Computed values

## clean Si(001)-2×1, band of the C-H stretch of CH bonded to three Si (one mode per cell) at the reacting site after the step PH3(g) → PH2* + H* (at the two atoms of one dimer (bare Si and bare C)), 2.4 nm² cell
DFT (PBEsol) results
remark: not checked against measurements; the product may have lower forms
infrared intensity (per cell, field normal to the surface): 0.3 km/mol

## (101)-oriented alpha-cristobalite SiO₂ with 4.9 Q3 Si-OH surface sites per nm², band of the scissor of SiH2 bonded to I and O (one mode per cell) at the reacting site after the step O-H* + SiH2I2 → O-SiH2I* + HI, computational cell 1.6 nm² in area
r²SCAN+rVV10 results
remark: not checked against measurements; the product may have lower forms
infrared intensity (per cell, field normal to the surface): 8.7 km/mol